Simulation summary

At the GGA-PBEsol level, the point defect Ga(Sn) (site 1 of 3) in WSn₃O₈ [Pmmm, #47] (16.7% Ga) shows a near-Fermi-level density of states (DOS, window half-width ≈ 0.4 eV) of 0.300 states/eV per atom. At the GGA-PBEsol level, the (11-20) surface of AlBNSb [R3m] (8.5 Å film) shows a near-Fermi-level density of states (DOS, window half-width ≈ 0.2 eV) of 0.128 states/eV per atom. At the MACE-MPA-0 (machine-learned potential) level, Cs₂LiVS₄(100) surface [Fddd, #70] (5.8 Å film) shows a surface energy of 0.66 J/m². According to DFT-LDA, a (101̄0)-oriented film of CsY (about 8 Å thick, with Na for the outermost Cs) has a theoretical bandgap of 0.00 eV.